Simulation summary

| Formula | Symmetry | Case | Theory | Remark | Result |
|---|---|---|---|---|---|
| zinc-blende indium arsenide | - | Sn-on-As substitution, q = -1, defect density 1×10²⁰ cm⁻³, without phonon-carrier scattering | r2SCAN + T-matrix and Boltzmann transport | this method missed its lab check on dopants that give free carriers; the defect's scattering is probably a little low; the host's gap nearly or wholly closes in this functional | lattice thermal conductivity at 300 K (with only the defect's force-constant change) 18.6 W/(m K) |
| B1 magnesium oxide | - | V_O, charge-neutral | HSE06 (partly with r2SCAN force constants) + T-matrix and Boltzmann transport | the same calculation in r2SCAN missed its lab check; the change in the bonds probably reaches beyond the atoms calculated; a lower structure may have been missed; this charge state may not be the stable one | lattice thermal conductivity at 300 K (1e17 defects/cm³) 54.9 W/(m K); lattice thermal conductivity at 300 K (1e18 defects/cm³) 54.8 W/(m K); lattice thermal conductivity at 300 K (1e19 defects/cm³) 54.4 W/(m K); lattice thermal conductivity at 300 K (1e20 defects/cm³) 50.9 W/(m K); lattice thermal conductivity at 300 K (1e21 defects/cm³) 35.4 W/(m K) |
| cubic boron nitride | F-43m | Hf-on-B substitution, q = +1, no scattering by free electrons or holes | r2SCAN + T-matrix and Boltzmann transport | this method missed its lab check on dopants that give free carriers; the defect's scattering is probably a little low | lattice thermal conductivity at 300 K (1e17 defects/cm³) 809 W/(m K); lattice thermal conductivity at 300 K (1e18 defects/cm³) 774 W/(m K); lattice thermal conductivity at 300 K (1e19 defects/cm³) 605 W/(m K); lattice thermal conductivity at 300 K (1e20 defects/cm³) 251 W/(m K); lattice thermal conductivity at 300 K (1e21 defects/cm³) 52.0 W/(m K) |
| 4H-silicon carbide | - | F-on-C substitution, 4H polytype, hexagonal (h) C site, neutral, 1 unpaired electron, F relaxed off the site, 1e20 defects/cm³, averaged over directions | r2SCAN + T-matrix and Boltzmann transport | this method missed its lab check; leaves out scattering by the defect's spin or reorientation; may not be converged in the phonon mesh; rough, as a distortion around the defect is nearly unstable | lattice thermal conductivity at 300 K (free paths limited by boundaries to 20 nm) 23.4 W/(m K); lattice thermal conductivity at 300 K (free paths limited by boundaries to 100 nm) 45.0 W/(m K); lattice thermal conductivity at 300 K (free paths limited by boundaries to 1000 nm) 70.3 W/(m K) |
| wurtzite aluminum nitride | P6<sub>3</sub>mc | Ta-on-Al substitution, direction-averaged, q = +2, n<sub>def</sub> = 1e20 cm⁻³, carrier-phonon scattering not included | HSE06 (partly with r2SCAN force constants) + T-matrix and Boltzmann transport | the same calculation in r2SCAN missed its lab check on dopants that give free carriers; the defect's scattering is probably a little low | lattice thermal conductivity at 300 K (free paths limited by boundaries to 20 nm) 27.0 W/(m K); lattice thermal conductivity at 300 K (free paths limited by boundaries to 100 nm) 51.1 W/(m K); lattice thermal conductivity at 300 K (free paths limited by boundaries to 1000 nm) 71.8 W/(m K) |
| bromellite (beryllium oxide) | - | Ga-on-Be substitution, direction-averaged, q = +1, n<sub>def</sub> = 1e20 cm⁻³, carrier-phonon scattering not included | r2SCAN + T-matrix and Boltzmann transport | this method missed its lab check on dopants that give free carriers; the defect's scattering is probably a little low | lattice thermal conductivity at 300 K (with only the defect's force-constant change) 250 W/(m K) |
| wurtzite zinc oxide | P6<sub>3</sub>mc | Zr-on-Zn substitution, defects of charge +2, no scattering by free electrons or holes, mean over crystal directions | HSE06 (partly with r2SCAN force constants) + T-matrix and Boltzmann transport | the same calculation in r2SCAN missed its lab check on dopants that give free carriers; the defect's scattering is probably a little low; the change in the bonds probably reaches beyond the atoms calculated | lattice thermal conductivity at 300 K (1e17 defects/cm³) 54.1 W/(m K); lattice thermal conductivity at 300 K (1e18 defects/cm³) 53.3 W/(m K); lattice thermal conductivity at 300 K (1e19 defects/cm³) 48.6 W/(m K); lattice thermal conductivity at 300 K (1e20 defects/cm³) 33.7 W/(m K); lattice thermal conductivity at 300 K (1e21 defects/cm³) 14.7 W/(m K) |
| alpha-Al2O3 | R-3c | In on Al's site, neutral, 1e20 defects/cm³, averaged over directions | HSE06 (partly with r2SCAN force constants) + T-matrix and Boltzmann transport | the same calculation in r2SCAN missed its lab check | lattice thermal conductivity at 300 K (with only the defect's mass change) 29.0 W/(m K); lattice thermal conductivity at 300 K (with only the defect's force-constant change) 34.2 W/(m K) |
| zinc-blende gallium arsenide | - | Ge-on-Ga substitution, q = +1, defect density 1×10²⁰ cm⁻³, without phonon-carrier scattering | r2SCAN + T-matrix and Boltzmann transport | this method missed its lab check on dopants that give free carriers; the defect's scattering is probably a little low | lattice thermal conductivity at 300 K (free paths limited by boundaries to 20 nm) 6.85 W/(m K); lattice thermal conductivity at 300 K (free paths limited by boundaries to 100 nm) 15.5 W/(m K); lattice thermal conductivity at 300 K (free paths limited by boundaries to 1000 nm) 29.3 W/(m K) |
| rhombohedral indium gallium zinc oxide | R3m | Co-on-In substitution, ordered structural model, uncharged defects at 1 × 10²⁶ m⁻³, orientation-averaged | PBEsol (partly with r2SCAN force constants) + T-matrix and Boltzmann transport | the same calculation in r2SCAN missed its lab check; the real, disordered material conducts heat much less well | lattice thermal conductivity at 300 K (with only the defect's mass change) 22.4 W/(m K); lattice thermal conductivity at 300 K (with only the defect's force-constant change) 21.9 W/(m K) |
| zinc-blende BP | F-43m | Si on B's site, charge +1, no free-carrier scattering | r2SCAN + T-matrix and Boltzmann transport | this method missed its lab check on dopants that give free carriers | lattice thermal conductivity at 300 K (1e17 defects/cm³) 472 W/(m K); lattice thermal conductivity at 300 K (1e18 defects/cm³) 467 W/(m K); lattice thermal conductivity at 300 K (1e19 defects/cm³) 425 W/(m K); lattice thermal conductivity at 300 K (1e20 defects/cm³) 292 W/(m K); lattice thermal conductivity at 300 K (1e21 defects/cm³) 135 W/(m K) |
| zinc-blende InP | F-43m | Ca on In's site, charge -1, no free-carrier scattering | r2SCAN + T-matrix and Boltzmann transport | this method missed its lab check on dopants that give free carriers; the defect's scattering is probably a little low | lattice thermal conductivity at 300 K (1e17 defects/cm³) 63.8 W/(m K); lattice thermal conductivity at 300 K (1e18 defects/cm³) 60.1 W/(m K); lattice thermal conductivity at 300 K (1e19 defects/cm³) 43.6 W/(m K); lattice thermal conductivity at 300 K (1e20 defects/cm³) 22.1 W/(m K); lattice thermal conductivity at 300 K (1e21 defects/cm³) 8.65 W/(m K) |
| beta-silicon nitride | P6<sub>3</sub>/m | O interstitial, uncharged defects at 1E20/cm3, mean over crystal directions | PBEsol (partly with r2SCAN force constants) + T-matrix and Boltzmann transport | the same calculation in r2SCAN missed its lab check; this method makes the pure crystal's conductivity far too high | lattice thermal conductivity at 300 K (with only the defect's force-constant change, as if it had no mass) 128 W/(m K) |
| AlSb | F-43m | Be on Al's site, charge -1, no free-carrier scattering | PBEsol (partly with r2SCAN force constants) + T-matrix and Boltzmann transport | the same calculation in r2SCAN missed its lab check on dopants that give free carriers; the defect's scattering is probably a little low | lattice thermal conductivity at 300 K (1e17 defects/cm³) 40.8 W/(m K); lattice thermal conductivity at 300 K (1e18 defects/cm³) 40.7 W/(m K); lattice thermal conductivity at 300 K (1e19 defects/cm³) 39.8 W/(m K); lattice thermal conductivity at 300 K (1e20 defects/cm³) 34.3 W/(m K); lattice thermal conductivity at 300 K (1e21 defects/cm³) 20.4 W/(m K) |
| beta-Ga2O3 | C2/m | Cr on Ga's site, octahedral Ga site, neutral, 3 unpaired electrons, 1e20 defects/cm³, axes b < c < a | HSE06 (partly with r2SCAN force constants) + T-matrix and Boltzmann transport | the same calculation in r2SCAN missed its lab check; leaves out scattering by the defect's spin or reorientation | lattice thermal conductivity at 300 K (along a) 12.1 W/(m K); lattice thermal conductivity at 300 K (along b) 19.3 W/(m K); lattice thermal conductivity at 300 K (perpendicular to a and b) 16.2 W/(m K) |
| alpha-gallium nitride | - | Se-on-N substitution, q = +1, defect density 1×10²⁰ cm⁻³, without phonon-carrier scattering | r2SCAN + T-matrix and Boltzmann transport | this method missed its lab check on dopants that give free carriers; the defect's scattering is probably a little low | lattice thermal conductivity at 300 K (perpendicular to c) 122 W/(m K); lattice thermal conductivity at 300 K (along c) 123 W/(m K) |
| diamond-cubic Ge | Fd-3m | Cu on Ge's site, charge -3, no free-carrier scattering, 1e20 defects/cm³ | HSE06 (partly with r2SCAN force constants) + T-matrix and Boltzmann transport | the same calculation in r2SCAN missed its lab check on dopants that give free carriers; from a small supercell, whose images affect the defect strongly | lattice thermal conductivity at 300 K (with only the defect's mass change) 66.1 W/(m K); lattice thermal conductivity at 300 K (with only the defect's force-constant change) 40.4 W/(m K) |
| monoclinic hafnium oxide | P2<sub>1</sub>/c | S-on-O substitution, neutral defect at a three-coordinate O site, S displaced from the site on relaxation, 1×10²⁰ defects per cm³, isotropic average | HSE06 (partly with r2SCAN force constants) + T-matrix and Boltzmann transport | the same calculation in r2SCAN missed its lab check; the host's anharmonic force constants fit less well than usual | lattice thermal conductivity at 300 K (with only the defect's mass change) 12.9 W/(m K); lattice thermal conductivity at 300 K (with only the defect's force-constant change) 11.1 W/(m K) |
| diamond cubic Si | Fd-3m | Ti on Si's site, neutral, 1e20 defects/cm³ | HSE06 (partly with r2SCAN force constants) + T-matrix and Boltzmann transport | the same calculation in r2SCAN missed its lab check; from a small supercell, whose images affect the defect strongly | lattice thermal conductivity at 300 K (with only the defect's mass change) 145 W/(m K); lattice thermal conductivity at 300 K (with only the defect's force-constant change) 83.3 W/(m K) |
| zinc-blende aluminum arsenide | F-43m | Zr-on-Al substitution, q = +1, defect density 1×10²⁰ cm⁻³, without phonon-carrier scattering | PBEsol (partly with r2SCAN force constants) + T-matrix and Boltzmann transport | the same calculation in r2SCAN missed its lab check on dopants that give free carriers | lattice thermal conductivity at 300 K (with only the defect's mass change) 42.2 W/(m K) |
| cubic indium oxide | - | Zn interstitial, q = +2, no scattering by free electrons or holes | PBEsol (partly with r2SCAN force constants) + T-matrix and Boltzmann transport | the same calculation in r2SCAN missed its lab check on dopants that give free carriers; the defect's scattering is probably a little low | lattice thermal conductivity at 300 K (1e17 defects/cm³) 12.8 W/(m K); lattice thermal conductivity at 300 K (1e18 defects/cm³) 12.7 W/(m K); lattice thermal conductivity at 300 K (1e19 defects/cm³) 11.8 W/(m K); lattice thermal conductivity at 300 K (1e20 defects/cm³) 8.50 W/(m K) |
| cubic carbon | Fd-3m | substitutional K atom, defect conc. 1E20/cm3, q = +1, 2 unpaired e⁻, excl. free-carrier scattering | HSE06 (partly with r2SCAN force constants) + T-matrix and Boltzmann transport | the same calculation in r2SCAN missed its lab check on dopants that give free carriers; leaves out scattering by the defect's spin or reorientation; from a small supercell, whose images affect the defect strongly; rough, as it relaxed to another structure than r2SCAN's; that move may be an artifact of one k-point | lattice thermal conductivity at 300 K (with only the defect's mass change) 925 W/(m K); lattice thermal conductivity at 300 K (with only the defect's force-constant change) 644 W/(m K) |
| c-boron arsenide | - | S-on-As substitution, q = +1, defect density 1×10²⁰ cm⁻³, without phonon-carrier scattering | PBEsol (partly with r2SCAN force constants) + T-matrix and Boltzmann transport | the same calculation in r2SCAN missed its lab check on dopants that give free carriers | lattice thermal conductivity at 300 K (with only the defect's mass change) 263 W/(m K); lattice thermal conductivity at 300 K (with only the defect's force-constant change) 598 W/(m K) |
| zinc-blende aluminum phosphide | F-43m | Si-on-Al substitution, q = +1, defect density 1×10²⁰ cm⁻³, without phonon-carrier scattering | HSE06 (partly with r2SCAN force constants) + T-matrix and Boltzmann transport | the same calculation in r2SCAN missed its lab check on dopants that give free carriers; the defect's scattering is probably a little low | lattice thermal conductivity at 300 K (with only the defect's force-constant change) 88.0 W/(m K) |
| monoclinic zirconia | P2<sub>1</sub>/c | Sb-on-Zr substitution, direction-averaged, q = +1, n<sub>def</sub> = 1e20 cm⁻³, carrier-phonon scattering not included | r2SCAN + T-matrix and Boltzmann transport | this method missed its lab check on dopants that give free carriers; the defect's scattering is probably a little low; the host's anharmonic force constants fit less well than usual | lattice thermal conductivity at 300 K (free paths limited by boundaries to 20 nm) 4.72 W/(m K); lattice thermal conductivity at 300 K (free paths limited by boundaries to 100 nm) 6.51 W/(m K); lattice thermal conductivity at 300 K (free paths limited by boundaries to 1000 nm) 8.21 W/(m K) |